Calculated properties

At the r2SCAN-D4/SMD//B3LYP-D4 level, the aqueous oxidation of the Si-Si bond of Si(SiH3)(OH)2-SiH3 (a cluster model of silicon) by H2O2 (4 further explicit waters, etchant at 1 mol/L, multistep oxidation) (remark: this method missed its lab check) shows a Gibbs energy of the reactant complex relative to the separated reactants (25 °C) of 10.5 kJ/mol, a Gibbs energy of the intermediate relative to the separated reactants (adduct, 25 °C) of 58.9 kJ/mol, a Gibbs energy of the second transition state relative to the separated reactants (Si-O forms, Si-Si breaks, O-O breaks and H transfer, 25 °C) of 43.0 kJ/mol and a Gibbs energy of the product complex relative to the separated reactants (25 °C) of -528.2 kJ/mol.

According to r2SCAN-D4/SMD//B3LYP-D4, the cleavage of the Ga–O bond by HF in water for the GaCl₂(H₂O)-OGa(OH)₂(H₂O) cluster model of Ga₂O₃ (explicit solvation by 3 further H2O, 1 mol dm⁻³ etchant, mechanism in which the metal first coordinates the new ligand) (remark: this method missed its lab check; includes the metal's uptake of water; the metal may hold too few waters; forms with a further bridge, which can be much lower, were left out) has a Gibbs energy of the reactant complex relative to the separated reactants (25 °C) of -16.5 kJ/mol, a Gibbs energy of the first transition state relative to the separated reactants (Ga-F forms, 25 °C) of 0.4 kJ/mol, a Gibbs energy of the intermediate relative to the separated reactants (with the bond whole and a new group other than water on the metal, 25 °C) of -26.3 kJ/mol, a Gibbs energy of the second transition state relative to the separated reactants (Ga-O breaks, 25 °C) of -1.4 kJ/mol and a Gibbs energy of the product complex relative to the separated reactants (25 °C) of -14.3 kJ/mol.

At the ωB97M-V/C-PCM//B3LYP-D4 level, the cleavage of the Ta–O bond by HF in water for the TaO(OH)₂-OTaO(OH)₂ cluster model of Ta₂O₅ (explicit solvation by 4 further H2O, 1 mol dm⁻³ etchant, mechanism in which the metal first coordinates the new ligand) (remark: this method missed its lab check; includes the metal's uptake of water; the metal may hold too few waters; forms with a further bridge, which can be much lower, were left out) shows a Gibbs energy of the reactant complex relative to the separated reactants (25 °C) of -142.4 kJ/mol, a Gibbs energy of the first transition state relative to the separated reactants (Ta-F forms and H transfer, 25 °C) of -119.6 kJ/mol, a Gibbs energy of the first intermediate relative to the separated reactants (with the bond whole and a new group other than water on the metal, 25 °C) of -189.7 kJ/mol, a Gibbs energy of the second transition state relative to the separated reactants (2 H transfers, 25 °C) of -111.4 kJ/mol, a Gibbs energy of the second intermediate relative to the separated reactants (with the bond whole and a new group other than water on the metal, 25 °C) of -157.6 kJ/mol and a Gibbs energy of the product complex relative to the separated reactants (25 °C) of -153.6 kJ/mol.

At the PBE0-D3(BJ)/SMD//B3LYP-D4 level, the aqueous cleavage of the Si-H bond of SiH2(NH2)-H (a cluster model of hydrogen-rich nitride or polysilazane) by water (model with 3 extra explicit waters, reacting associatively in pure water) (remark: this method missed its lab check) shows a Gibbs energy of the reactant complex relative to the separated reactants (25 °C) of 10.8 kJ/mol, a Gibbs energy of the first transition state relative to the separated reactants (Si-O forms and 4 H transfers, 25 °C) of 59.4 kJ/mol, a Gibbs energy of the intermediate relative to the separated reactants (adduct, 25 °C) of -13.4 kJ/mol, a Gibbs energy of the second transition state relative to the separated reactants (Si-H breaks and 2 H transfers, 25 °C) of 77.2 kJ/mol and a Gibbs energy of the product complex relative to the separated reactants (25 °C) of -84.0 kJ/mol.

According to r2SCAN-D4/SMD//B3LYP-D4, the aqueous cleavage of the Si-O bond of Si(OH)2-O in the ring Si(OH)2O(SiH2O)4 (a cluster model of SiO2) by HO2⁻ (keeping its O-O bond) (extra explicit waters: 3, etchant: 1 M, mechanism: associative) (remark: this method missed its lab check) has a Gibbs energy of the reactant complex relative to the separated reactants (25 °C) of -24.5 kJ/mol, a Gibbs energy of the first transition state relative to the separated reactants (Si-O forms, 25 °C) of 13.7 kJ/mol, a Gibbs energy of the intermediate relative to the separated reactants (adduct, 25 °C) of -11.2 kJ/mol, a Gibbs energy of the second transition state relative to the separated reactants (Si-O breaks, 25 °C) of 30.5 kJ/mol and a Gibbs energy of the product complex relative to the separated reactants (25 °C) of -8.2 kJ/mol.

According to r2SCAN-D4/SMD//B3LYP-D4, the wet chemical oxidation of the Zn-Se bond in ZnSe (cluster model Zn(OH)(H₂O)₂-SeH) by aqueous H₂O₂ (3 additional explicit water molecules, 1 M etchant, stepwise oxidation) (remark: this method missed its lab check; includes the metal's uptake of water; the metal may hold too few waters) has a Gibbs energy of the reactant complex relative to the separated reactants (25 °C) of -19.3 kJ/mol, a Gibbs energy of the first transition state relative to the separated reactants (Zn-O forms, 25 °C) of 19.4 kJ/mol, a Gibbs energy of the intermediate relative to the separated reactants (with the bond whole and a new group other than water on the metal, 25 °C) of -17.3 kJ/mol, a Gibbs energy of the second transition state relative to the separated reactants (Se-O forms, Zn-Se breaks, O-O breaks and H transfer, 25 °C) of 44.2 kJ/mol and a Gibbs energy of the product complex relative to the separated reactants (25 °C) of -172.4 kJ/mol.

According to r2SCAN-D4/SMD//B3LYP-D4, Nb–N bond cleavage in NbO(OH)₂-NHNbO(OH)₂ (a cluster model of an oxidized niobium nitride surface) by HF₂⁻ in aqueous solution (explicit solvation by 3 further H2O, 1 mol dm⁻³ etchant, mechanism in which the metal first coordinates the new ligand) (remark: this method missed its lab check; includes the metal's uptake of water; the metal may hold too few waters; forms with a further bridge, which can be much lower, were left out) has a Gibbs energy of the reactant complex relative to the separated reactants (25 °C) of -81.8 kJ/mol, a Gibbs energy of the first transition state relative to the separated reactants (Nb-F forms, 25 °C) of -63.4 kJ/mol, a Gibbs energy of the second intermediate relative to the separated reactants (with the bond whole and a new group other than water on the metal, 25 °C) of -132.3 kJ/mol and a Gibbs energy of the product complex relative to the separated reactants (25 °C) of -185.2 kJ/mol.

At the ωB97M-V/C-PCM//B3LYP-D4 level, the aqueous oxidation of the Si-Si bond of SiF3-SiH2BH3⁻ (a cluster model of boron-doped silicon) by peracetic acid (3 additional explicit water molecules, 1 M etchant, stepwise oxidation) (remark: this method missed its lab check) shows a Gibbs energy of the reactant complex relative to the separated reactants (25 °C) of 28.8 kJ/mol, a Gibbs energy of the intermediate relative to the separated reactants (adduct, 25 °C) of 64.3 kJ/mol, a Gibbs energy of the second transition state relative to the separated reactants (Si-O forms, Si-Si breaks, O-O breaks and H transfer, 25 °C) of 81.4 kJ/mol and a Gibbs energy of the product complex relative to the separated reactants (25 °C) of -498.1 kJ/mol.